DFT results

r2SCAN meta-GGA gives cleavage fracture on a (111) plane decorated with Hf_Al substitutional defects in Al (aluminum) [Fm-3m, No. 225] (3.63 Hf atoms/nm² (1 per 4 primitive surface cells), charge-neutral supercell, cleaved between atomic layers 2.30 Å apart) a tensile stress across the cleavage plane when rigidly opened by 2.2 Å of 2.89 GPa.

DFT (PBEsol) predicts that cleavage fracture on (100) planes in Co (cobalt) [Fm-3m, No. 225] (interlayer spacing 1.73 Å at the cleavage plane) has a tensile stress across the cleavage plane when rigidly opened by 1.05 Å of 32.4 GPa, a tensile stress across the cleavage plane when rigidly opened by 1.4 Å of 23.2 GPa, a tensile stress across the cleavage plane when rigidly opened by 1.9 Å of 12.6 GPa, a tensile stress across the cleavage plane when rigidly opened by 2.6 Å of 4.63 GPa and a tensile stress across the cleavage plane when rigidly opened by 3.6 Å of 0.86 GPa.

r2SCAN meta-GGA gives cleavage fracture on a (111) plane decorated with Bi_Cu substitutional defects in Cu (copper) [Fm-3m, No. 225] (4.52 Bi atoms/nm² (1 per 4 primitive surface cells), charge-neutral supercell, cleaved between atomic layers 2.06 Å apart) (remark: the guests by themselves already part the crystal) a tensile stress across the cleavage plane when rigidly opened by 0.25 Å of 5.19 GPa, a tensile stress across the cleavage plane when rigidly opened by 0.45 Å of 6.29 GPa, a tensile stress across the cleavage plane when rigidly opened by 0.53 Å of 6.41 GPa, a tensile stress across the cleavage plane when rigidly opened by 0.65 Å of 6.24 GPa, a tensile stress across the cleavage plane when rigidly opened by 0.9 Å of 5.51 GPa and a tensile stress across the cleavage plane when rigidly opened by 1.4 Å of 3.38 GPa.

r2SCAN meta-GGA predicts that (0001) cleavage with H occupying interstitial sites on the fracture plane in Ru (ruthenium) [P6₃/mmc, No. 194] (3.95 H atoms/nm² (1 per 4 primitive surface cells), charge-neutral supercell, cleaved between atomic layers 2.13 Å apart) has a tensile stress across the cleavage plane when rigidly opened by 0.25 Å of 30.2 GPa, a tensile stress across the cleavage plane when rigidly opened by 0.45 Å of 36.1 GPa, a tensile stress across the cleavage plane when rigidly opened by 0.52 Å of 36.4 GPa, a tensile stress across the cleavage plane when rigidly opened by 0.65 Å of 35.6 GPa, a tensile stress across the cleavage plane when rigidly opened by 0.9 Å of 31.2 GPa and a tensile stress across the cleavage plane when rigidly opened by 1.4 Å of 19.0 GPa.